According to transition-state theory on r2SCAN+rVV10 (no better than guessing on published processes), the initial uptake of bis(ethylcyclopentadienyl)ruthenium with no inhibitor on adsorbate-free Rh(111) against model SiOCH (methylated a-SiO2, 2.8 Si-bound CH3 and 1.4 OH per square nanometre) (p_precursor = 10 Pa) (remark: this method missed its lab check on sticking probabilities; first steps on ideal surfaces, not a film's selectivity; one patch of a glass that a learned potential made; the limits are for a further step that takes 1 s or no time; the slab may have a lower form; this approach missed its lab check on selectivity; uptake on Rh(111) may be too high; uptake on SiOCH may be too high) has a lower limit of log10 of the uptake rate on Rh(111) over that on SiOCH (150 °C) of 18.8 and a upper limit of log10 of the uptake rate on Rh(111) over that on SiOCH (150 °C) of 22.8.